DFT results

Calculations on Cd on In's site next to P on In's site in zinc-blende InP [F-43m] (charge -1, atom: P with 3 P at 2.21 to 2.26 Å, part of the defect) with r2SCAN meta-GGA yield a ground-state Bader charge of P of -0.02 e and a P Bader charge variation ΔQ with respect to the perfect lattice of 0.80 e.